Simulation summary

According to DFT (r2SCAN), an O atom (bonded to 1 Ga and 2 Zn; 2.83 Å from the defect) at interstitial H (charge -1; as H on metal; nearest metals In at 1.7 Å, Zn at 3.0 Å, Ga at 3.2 Å, Zn at 3.4 Å and Zn at 3.5 Å) in amorphous phase of InGaZnO4 (270 K/ps quench) (remark: such values missed their lab check; a learned potential made the glass; usually not the lowest form at this charge) has a ¹⁷O C_Q of 4.75 MHz and an electric-field-gradient (EFG) asymmetry η of 0.28.